Computed values

Crystal; Space group; Functional; Remark; Result
tetragonal Cu₂ZnSiTe₄; I4̄2m; MACE-MPA-0 (machine-learned potential); -; volume 27.6 Å³/atom
rhombohedral Zn₅S₄Se; R3m; r2SCAN+D4; doubtful: it includes the strain energy of another functional's geometry; formation energy -0.98 eV/atom